Calculated properties

| compound | space group | case | theory | remark | result |
|---|---|---|---|---|---|
| CoH_ad → Co_ad + H_ad on CoAl (110) (Al/Co termination) | - | - | harmonic transition-state theory on rev-vdW-DF2 | this method missed its lab check on barriers; the program warned about an electronic state | log10 of the backward rate constant in s⁻¹ (300 °C, per site at unit coverages) 9.5 |
| HI(ads) on clean W(110) | - | not dissociated, surface concentration 0.88E14 cm-2 | r2SCAN+rVV10 | at best metastable, as a reacted form is lower in r2SCAN+rVV10 | shortest bond from adsorbate I to surface W 2.81 Å; largest change in I-H bond length on adsorption 0.094 Å |
| P4mm KNbO₃(001) ferroelectric capacitor with NbO₂-terminated SrNbO₃(001) top and bottom electrodes in short circuit | - | 17 cation planes thick, ending in KO, cubic perovskite SrNbO3 strained to fit the film, abrupt single-domain model, polarity named as it started | HSE06 band edges on the r2SCAN+rVV10 line-up | this method missed its lab check; the film lost most of its polarization as it relaxed; sensitive to the k-mesh; carriers spilled into the film in r2SCAN+rVV10, so barriers and fields reflect a pinned band edge, not the interface; rough, as the potential in the film isn't linear | electron barrier (interface that the polarization points away from) -0.23 eV; electron barrier (interface that the polarization points toward) -0.22 eV; hole barrier (interface that the polarization points away from) 3.11 eV; hole barrier (interface that the polarization points toward) 3.10 eV |
| gas-phase reaction Ga(OEt) → Ga(OH) + C2H4 | - | - | ωB97M(2)//PBE0-D3(BJ) | not checked against measurements | activation enthalpy at 298 K (one step) 265.9 kJ/mol |
| gaseous BHMe⁺ | - | singlet, cation of: hydrido(methyl)boron | ωB97X-D3(BJ) | - | zero-point energy 1.239 eV; lowest harmonic wavenumber 486 cm-1; highest harmonic wavenumber 3078 cm-1 |
| the reaction 55/14 Ni2Si(s) + NiCl2(g) → 2/7 Ni31Si12(s) + 1/2 SiCl4(g) | - | - | optB88-vdW//rev-vdW-DF2 | this method missed its lab check, putting depositions too far uphill | electronic reaction energy -2.48 eV; reaction free energy with each gas at 1 bar (200 °C) -1.97 eV; reaction free energy with each gas at 1 bar (300 °C) -1.86 eV; reaction free energy with each gas at 1 bar (400 °C) -1.76 eV |
| dissociation of adsorbed CH₃NCH₂ into adsorbed CH₂NCH₂ and H on the N/Ti-terminated TiN(100) surface | - | - | optB88-vdW//rev-vdW-DF2 | not checked against measurements | reaction energy (each species adsorbed separately) 0.74 eV |
| Al₂SiO₅ glass | - | reaction Al-O + H2O → Al-OH + H-O of one molecule with one Al-O bond, for one representative 1.81 Å Al–O bond, attacked Al coordinated by 4 O, leaving O by 3 Al, at 110° and 115° to the breaking bond | r2SCAN+rVV10 | a learned potential made the glass; other bonds change too | zero-point correction to the energy of the molecule beside the bond before it reacts (relative to the free gas and the empty glass) 0.14 eV |
| tetragonal GeSi₃ | P4̄m2 | Pd-for-Ge substitution, ordered phase of the alloy, optimal growth conditions for incorporation, chemical potentials of -1.02 eV (Pd) and 0 eV (Ge) relative to their elemental references | r2SCAN with HSE06 band edges | not checked against measurements | formation energy with Fermi level at valence band top (charge +2) 1.81 eV; formation energy with Fermi level at valence band top (charge +1) 1.77 eV; formation energy with Fermi level at valence band top (charge 0) 2.02 eV; formation energy with Fermi level at valence band top (charge -1) 2.89 eV; formation energy with Fermi level in mid gap 2.02 eV |
| cubic diamond (carbon) | - | substitutional Cu impurity, charge -2, spin 1/2, about Cs symmetry, nucleus: C with 3 C at 1.49 to 1.50 Å and 1 Cu at 1.79 Å, 1.79 Å from the atom with the most spin | r2SCAN on HSE06 geometries | - | net spin on the atom (in its Voronoi cell) 0.283 electrons |
| gas-phase dissociative electron attachment e⁻ + YH(OEt)2 → YH(OEt) + OEt⁻ | - | - | r2SCAN-D4//ωB97X-D3(BJ) | not checked against measurements | thermochemical threshold energy at 0 K 3.16 eV |
| a-In–Ga–Zn–O with cation ratio In:Ga:Zn = 4:2:3 | - | Ga atom (bonded to 5 O; 2.77 Å from the defect) at interstitial H (charge +1; as a hydroxyl; nearest metals Zn at 2.5 Å, Zn at 2.5 Å, In at 2.5 Å, Ga at 2.8 Å and Ga at 2.8 Å) | HSE06 on r2SCAN geometries | such values missed their lab check; a learned potential made the glass | quadrupole coupling C_Q of ⁷¹Ga -14.2 MHz |
| gas-phase ion-pair process e⁻ + Fe(O₂CH)₂ → Fe(O₂CH)⁺ + O₂CH⁻ + e⁻ | - | - | B2GP-PLYP-D3(BJ)//ωB97X-D3(BJ) | not checked against measurements | thermochemical threshold energy at 0 K 8.91 eV |
| amorphous InGaZnO4 (cooled at 270 K/ps) | - | Zn atom (neighbours O at 1.95, 1.96 and 2.07 Å; nearest metal Ga at 2.96 Å; 2.04 Å from the defect) with the most spin in its sphere at an O vacancy (charge +1; the missing O was bonded to 1 In and 2 Zn; nearest metals Zn at 1.9 Å, Zn at 2.0 Å, In at 2.7 Å, Ga at 3.6 Å and Zn at 3.6 Å) | LAK on r2SCAN geometries | not checked against measurements; a learned potential made the glass; the isotropic part lacks core polarization; this form is never the stable one in HSE06 | isotropic ⁶⁷Zn hyperfine coupling 279 MHz; principal ⁶⁷Zn hyperfine value (smallest in size) 269 MHz; principal ⁶⁷Zn hyperfine value (middle in size) 272 MHz; principal ⁶⁷Zn hyperfine value (largest in size) 297 MHz |
| wurtzite GaN with Ca on 16.7% of the cation sites and Ti on 16.7% of the cation sites | - | stress-free, one quasi-random Ga32Ca8Ti8N48 cell | r2SCAN+rVV10 | - | mean Born effective charge of Ga (perpendicular to c) 2.76 e; mean Born effective charge of Ga (along c) 2.84 e; mean Born effective charge of Ca (perpendicular to c) 2.23 e; mean Born effective charge of Ca (along c) 2.35 e; mean Born effective charge of Ti (perpendicular to c) 3.47 e; mean Born effective charge of Ti (along c) 3.71 e |
| electron-attachment-induced fragmentation of vapor-phase InClBr₂ into InBr₂⁻ and neutral Cl | - | - | PBE0-D3(BJ)//ωB97X-D3(BJ) | not checked against measurements | thermochemical threshold energy at 0 K 0.35 eV |
| the gas-phase reaction SiH3OCH(CH2N(CH3)2)(CH3) → CH3N(CH2)CH3 + SiH3OCHCH3 | - | - | a collision-limit estimate on ωB97M-V//PBE0-D3(BJ) with Lindemann falloff | not checked against measurements | log10 of an upper bound on the rate constant in s⁻¹ (300 °C, in 100 Pa of N2) -8.6 |
| elementary step SiBr₂Cl* → SiBr₂* + Cl* over the silicon-terminated (021) facet of C49-phase TiSi₂ (axis convention a < c < b) | - | - | rev-vdW-DF2 | this method missed its lab check; the saddle has no imaginary mode on a rigid slab; the barrier may be too low, as DFT didn't follow the whole path | activation barrier from the adsorbed reactant 0.32 eV |
| pair of bare Ru(0001) and, as its reference, amorphous HfO₂ with 6.7 OH/nm² | - | initial uptake of MoO2Cl2 after the inhibitor acetylacetone (enol) (100 Pa; a layer with a one-molecule gap in each cell wherever it stays), P_prec = 10 Pa | transition-state theory on rev-vdW-DF2//r2SCAN+rVV10 (no better than guessing on published processes) | this method missed its lab check on sticking probabilities; first steps on ideal surfaces, not a film's selectivity; one patch of a glass that a learned potential made; this approach missed its lab check on selectivity; uptake on HfO2 is rough; uptake on Ru(0001) may be too high | log10 of the uptake rate on Ru(0001) over that on HfO2 (250 °C) 0.9 |
| gas-phase reaction Ru(chd)(CO)2 + SiH(OSiH3)3 → RuH(Si(OSiH3)3)(chd)(CO)2 | - | second reactant: a molecular model of a hydride; surface modeled: silica; chd: 1,3-cyclohexadiene | ωB97X-D3(BJ) | - | Hirshfeld charge on the Ru in the first reactant 0.30 e; H-Si distance (reacting bond in the second reactant) 1.47 Å; H-Si Mayer bond order (reacting bond in the second reactant) 0.97 |
| aqueous conversion of [Ag(C2O4)(H2O)2]⁻ (roughly tetrahedral, singlet, ligand bound by 2 carboxyl O) to [Ag(C2O4)(H2O)]⁻ (T-shaped, singlet, ligand bound by 2 carboxyl O) | - | balanced by liquid water; ligand, in any protonation state: oxalate | ωB97M-V/SMD//B3LYP-D4 with no outer waters | not checked against measurements | standard Gibbs energy change at 25 °C 4.0 kJ/mol |
| the gas-phase dissociation La(SiH3)Cl2 → LaCl2 + SiH3 | - | - | ωB97M-V//ωB97X-D3(BJ) | not checked against measurements | bond dissociation energy at 0 K 2.45 eV |
| gas-phase reaction ZnMe(NHtBu) → ZnMe(NH2) + Me2C=CH2 | - | - | ωB97M-V//PBE0-D3(BJ) | not checked against measurements | activation enthalpy at 298 K (one step) 268.9 kJ/mol; Gibbs energy of activation at 298 K and 1 bar (one step) 270 kJ/mol; Gibbs energy of activation at 500 K and 1 bar (one step) 270 kJ/mol; Gibbs energy of activation at 700 K and 1 bar (one step) 271 kJ/mol |
| missing O atom near the interface of amorphous SiO₂ with amorphous InGaZnO₄, atomistic model 2 | - | layer: amorphous InGaZnO₄, distance from interface 1: 4.2 Å, bonded atoms: 3 Ga | TASK | one site in one model; a metastable level in HSE06; the glass itself may hold the carrier; includes a wider rearrangement of the stack; not converged with the cell's size; a lower structure may be missing; the same calculation in HSE06 missed its lab check | transition level above valence band of amorphous InGaZnO4 (+2/+1) 2.36 eV |
| vacant N site near the interface of Si₃N₄ on both polar faces of Al₀.₂₅Ga₀.₇₅N | - | 1.2 Å into the amorphous Si3N4 from interface 1, the metal face, (0001), of Al0.25Ga0.75N against Si3N4, at a site bonded to 1 Ga + 2 Si | HSE06 | one site in one model; this method missed its lab check | isotropic Si-29 hyperfine coupling of the atom with the most spin (charge state +2) -255.0 MHz |
| gas-phase fragmentation reaction [W(CO)₃(N₂)]⁺ → [CO]⁺ + W(CO)₂(N₂) | - | - | ωB97M-V//ωB97X-D3(BJ) | not checked against measurements; far from the other functionals | dissociation energy at 0 K 8.98 eV |
| tetragonal barium rhodium phosphide BaRh₂P₂ | I4/mmm | r2SCAN-optimized geometry | r2SCAN with spin–orbit coupling + Boltzmann transport with a constant mean free path | the same calculation in r2SCAN missed its lab check | apparent carrier density from the size of the mean Hall coefficient at 295 K 5.63 ×10²² cm⁻³; Hall mobility at 295 K per nm of mean free path 0.803 cm²/(V s) |
| amorphous SiO₂ surface at a coverage of 4.1 OH per nm² | - | surface Si atom (bonded to 3 O, and to S of the adsorbate; 1.7 Å below the adsorbate-free surface's top heavy atom) beside the adsorbed product of the step OH* + EtSH → SEt* + H2O, surface concentration Γ = 0.69 nm⁻² | r2SCAN on r2SCAN+rVV10 geometries | one small patch, and a learned potential made the glass; the surface is metastable, as it has a lower form; the product may have lower forms | Bader charge of Si (ground state) 3.10 e; Bader charge of Si (with the core hole, counting its charge) 2.86 e |
| an isolated pair of neutral Mn and Os atoms | - | lowest electronic state found, head-on collision, by centre-of-mass energy | scalar-relativistic MP2 | not checked against measurements; lacks spin-orbit coupling, which matters here | distance of closest approach (at 100 eV) 1.052 Å |
| Re-doped 2H-MoSe₂ (P63/mmc) with 3.12% of Mo sites substituted (5.0×10²⁰ cm⁻³) | - | layered bulk crystal, periodic neutral dopants, pristine r2SCAN+rVV10 cell, no SOC | LAK on r2SCAN+rVV10 geometries | not checked against measurements | calculated band gap of the undoped host 1.063 eV |
| amorphous Si₃N₄ with 4.3×10¹⁴ cm⁻² NH₂ and 4.3×10¹⁴ cm⁻² NH | - | (benzene)(1,3-cyclohexadiene)ruthenium adsorbed, A = 1.16 nm², P = 10 Pa | transition-state theory on optB88-vdW//r2SCAN+rVV10 | not checked against measurements; one patch of a glass that a learned potential made; the slab has a lower form | log10 of the equilibrium fractional coverage by the intact molecule, ignoring reactions (250 °C) -4.9 |
| electron-induced fragmentation of a free Co(OH) molecule into a singly charged cobalt cation, neutral OH and 2 outgoing electrons | - | - | PBE0-D3(BJ)//ωB97X-D3(BJ) | not checked against measurements | thermochemical threshold energy at 0 K 11.07 eV |